Experiment gives DyAlO3 (perovskite, Pnma) a density of 7.702 g/cm³ (from unit-cell volume). We ran r²SCAN on dysprosium aluminate (DyAlO₃) (space group P6₃/mmc) and found that its density is 6.71 g/cm³ and its energy above competing phases is 125 meV/atom. When Ac₃NbO₇ (space group Cmm2) is calculated with r²SCAN, the density is 7.99 g/cm³, the energy above competing phases is 27 meV/atom and the cohesive energy is 6.85 eV/atom. When BiSbTe₃ (space group P2/m) is calculated with r2SCAN+rVV10, the density is 6.94 g/cm³, the energy above competing phases is 0 meV/atom and the cohesive energy is 2.75 eV/atom. We ran r²SCAN on TlPb₆BiNiSi₆O₂₁ (space group R32) and found that its density is 6.97 g/cm³, its energy above competing phases is 30 meV/atom and its cohesive energy is 5.29 eV/atom. Experimentally, MoO3 (Pnma) has a density of 4.69 g/cm³ (298 K). When molybdenum trioxide (MoO₃) (space group I4/m) is calculated with r2SCAN+U, the density is 4.52 g/cm³ and the energy above competing phases is 59 meV/atom. When Mn₅Ti₄O₁₈ (space group P-1) is calculated with r²SCAN, the density is 4.52 g/cm³, the energy above competing phases is 38 meV/atom and the cohesive energy is 5.74 eV/atom. We ran r²SCAN on Be2AsP (space group P212121) and found that its density is 3.58 g/cm³, its energy above competing phases is 136 meV/atom and its cohesive energy is 3.62 eV/atom. We ran r²SCAN on Sr₂VWO₆ (space group P4/mmm) and found that its density is 6.90 g/cm³, its energy above competing phases is 43 meV/atom, its cohesive energy is 6.21 eV/atom and its states at Fermi level is 0.21 per eV per atom. We ran r2SCAN+rVV10 on Ge₅As₄P₂₅ (space group P-1) and found that its density is 3.27 g/cm³, its energy above competing phases is 17 meV/atom and its cohesive energy is 3.56 eV/atom. When AgPb₃ (space group P4/mmm) is calculated with r2SCAN+rVV10, the density is 11.34 g/cm³, the energy above competing phases is 47 meV/atom, the cohesive energy is 3.07 eV/atom and the states at Fermi level is 0.38 per eV per atom. When Ag₂AuGe₅P₆ (space group I-42m) is calculated with r2SCAN+rVV10, the density is 5.86 g/cm³, the energy above competing phases is 14 meV/atom and the cohesive energy is 3.75 eV/atom. When Rb₃Ca₂W₂O₈(AsO₄) (space group C2/c) is calculated with r²SCAN, the density is 4.58 g/cm³, the energy above competing phases is 13 meV/atom and the cohesive energy is 5.44 eV/atom.